Calculated properties

crystal & symmetry & functional & result \\
\hline
tetragonal Fe1 In5 Sc1 & P4/mmm & r2SCAN meta-GGA & 3d orbital population per Sc atom (occupied states) 2.0; band center ε_3d − E$_{F}$ of occupied Sc states -1.80 eV; 3d orbital population per Fe atom (occupied states) 6.8; band center ε_3d − E$_{F}$ of occupied Fe states -2.51 eV; 5s orbital population per In atom (occupied states) 1.1; band center ε_5s − E$_{F}$ of occupied In states -5.86 eV \\
hexagonal Ga3 Hf3 Mo2 & P6$_{3}$/mcm & r2SCAN meta-GGA & 4p orbital population per Ga atom (occupied states) 2.4; band center ε_4p − E$_{F}$ of occupied Ga states -2.67 eV \\
monoclinic Er2 O11 Te4 & C2/c & r2SCAN meta-GGA & 2p orbital population per O atom (occupied states) 5.0; O 2p-band center vs. VBM (occupied states) -2.68 eV \\
tetragonal As4 Ca2 Ni3 Ru1 & P$\bar{4}$m2 & r2SCAN meta-GGA & 3d orbital population per Ni atom (occupied states) 8.9; band center ε_3d − E$_{F}$ of occupied Ni states -2.26 eV; 4d orbital population per Ru atom (occupied states) 7.5; band center ε_4d − E$_{F}$ of occupied Ru states -2.58 eV; 4s orbital population per As atom (occupied states) 1.7; band center ε_4s − E$_{F}$ of occupied As states -11.91 eV \\
triclinic C$_{10}$H$_{8}$Cl$_{2}$N$_{2}$OSV & P$\bar{1}$ & r²SCAN+rVV10 & 2p orbital population per C atom (occupied states) 2.6; C 2p-band center vs. VBM (occupied states) -5.71 eV; 2p orbital population per O atom (occupied states) 4.5; O 2p-band center vs. VBM (occupied states) -3.96 eV; 3p orbital population per S atom (occupied states) 3.9; S 3p-band center vs. VBM (occupied states) -3.76 eV \\
monoclinic Ac1 O6 Sb1 Sr2 & P2$_{1}$/c & r2SCAN meta-GGA & 6d orbital population per Ac atom (occupied states) 1.2; Ac 6d-band center vs. VBM (occupied states) -2.22 eV; 5f orbital population per Ac atom (occupied states) 0.5; Ac 5f-band center vs. VBM (occupied states) -1.57 eV; 5s orbital population per Sb atom (occupied states) 0.7; Sb 5s-band center vs. VBM (occupied states) -6.96 eV \\
orthorhombic Au1 Cu4 Mn1 & Cmmm & r2SCAN meta-GGA & 3d orbital population per Mn atom (occupied states) 5.5; band center ε_3d − E$_{F}$ of occupied Mn states -3.35 eV; 3d orbital population per Cu atom (occupied states) 9.8; band center ε_3d − E$_{F}$ of occupied Cu states -2.93 eV; 5d orbital population per Au atom (occupied states) 9.7; band center ε_5d − E$_{F}$ of occupied Au states -5.47 eV \\
monoclinic F1 O2 Sb1 & Cc & r2SCAN meta-GGA & 2p orbital population per F atom (occupied states) 5.6; F 2p-band center vs. VBM (occupied states) -4.00 eV \\
rhombohedral Pd1 Sr2 Zn1 & R3m & r²SCAN+rVV10 & 4d orbital population per Pd atom (occupied states) 9.7; band center ε_4d − E$_{F}$ of occupied Pd states -3.11 eV; 3d orbital population per Zn atom (occupied states) 10; band center ε_3d − E$_{F}$ of occupied Zn states -7.47 eV \\
V2P3O10 & P21/m & r²SCAN+U & 3d orbital population per V atom (occupied states) 3.2; V 3d-band center vs. VBM (occupied states) -1.63 eV; 3p orbital population per P atom (occupied states) 1.0; P 3p-band center vs. VBM (occupied states) -7.48 eV; 2p orbital population per O atom (occupied states) 4.9; O 2p-band center vs. VBM (occupied states) -5.21 eV \\
tetragonal Ge4 Pd1 Sr2 Zn3 & P$\bar{4}$m2 & r2SCAN meta-GGA & 4p orbital population per Ge atom (occupied states) 3.6; band center ε_4p − E$_{F}$ of occupied Ge states -2.80 eV \\
Ba2Au4In3Ga & P-4m2 & r2SCAN meta-GGA & 5p orbital population per In atom (occupied states) 2.4; band center ε_5p − E$_{F}$ of occupied In states -2.70 eV; 4s orbital population per Ga atom (occupied states) 1.5; band center ε_4s − E$_{F}$ of occupied Ga states -5.78 eV; 4p orbital population per Ga atom (occupied states) 2.4; band center ε_4p − E$_{F}$ of occupied Ga states -2.60 eV \\